Calculated properties

Q: What does HSE give for a nearest-neighbor V_O–V_O pair in monoclinic hafnium dioxide (charge -1, spin 1/2, on the O site with 4 Hf at a mean 2.20 Å and the O site with 4 Hf at a mean 2.20 Å, about Ci symmetry, nucleus: Hf with 5 O at 2.05 to 2.25 Å, with the most spin, mean of 2 alike) (remark: hardly checked against measurements for such a metal; the orbital term is left out, and may be large; the isotropic part lacks core polarization)?
A: The isotropic ¹⁷⁷Hf hyperfine coupling a is 14.0 MHz and the axial ¹⁷⁷Hf hyperfine coupling b (A∥ = a + 2b) is -6.46 MHz.